DFT results

[LDA] (10-10) Hf3AuCu2Zn3 surface in P-62m, 6.0-Å-thick slab: N(E) within ~0.2 eV of EF = 1.240 states/eV per atom
[PBEsol] (100) TbNi2P2 surface in I4/mmm, 5.7-Å-thick slab: N(E) within ~0.2 eV of EF = 1.892 states/eV per atom, spin polarization near the Fermi level = -70.47 %, largest atomic spin magnetic moment = 5.918 μ_B
[HSE06] (10-10) YSc2Al6 surface in P6/mmm, 20.1-Å-thick slab: N(E) within ~0.2 eV of EF = 0.359 states/eV per atom
[r2SCAN] (001) Ti4C2O surface in C2/m, 4.6-Å-thick slab: N(E) within ~0.2 eV of EF = 0.573 states/eV per atom
[PBEsol] (110) YSc2Al surface in P4mm, 4.7-Å-thick slab: N(E) within ~0.2 eV of EF = 1.673 states/eV per atom
[PBEsol] (10-11) Rh4NiSi2 surface in R-3m, 10.3-Å-thick slab: N(E) within ~0.2 eV of EF = 0.890 states/eV per atom, spin polarization near the Fermi level = -22.12 %, largest atomic spin magnetic moment = 0.469 μ_B
[HSE06] (010) Hf6C5O surface in C2/m, 9.8-Å-thick slab (remark: doubtful): N(E) within ~0.2 eV of EF = 0.274 states/eV per atom
[r²SCAN+rVV10] 1T-PdSe2 in P-3m1: N(E) within ~0.2 eV of EF = 0.375 states/eV per atom, average Fermi velocity = 5.429 10⁵ m/s